According to r²SCAN+rVV10, (111)-oriented bixbyite-phase Y2O3 with HBr adsorbed on its previously bare surface at an areal density of 6.2 nm⁻² (1.94 nm² cell) (remark: a rebuilt layer, which a real surface needn't reach) has an average Bader charge, before surface modification, on surface O atoms that receive 1 added H of -1.45 e, an avg. Bader partial charge, surface O carrying 1 added H, after modification of -1.38 e, a mean d(O–Y) of intact back bonds, pre-modification, surface O receiving 1 added H of 2.199 Å and a mean O–Y back-bond length after modification, intact back bonds of surface O bonded to 1 added H of 2.353 Å.
According to r²SCAN+rVV10, initially bare tetragonal SrTiO3(001), TiO2-ended, after replacing 14.9 O per nm² by S (1.21 nm² cell) (remark: a rebuilt layer, which a real surface needn't reach) has a mean Bader charge of lifted surface Sr bonded to 4 S from the added atoms, before modification of 1.62 e and a post-modification mean Bader charge, lifted surface Sr bonded to 4 added S of 1.58 e.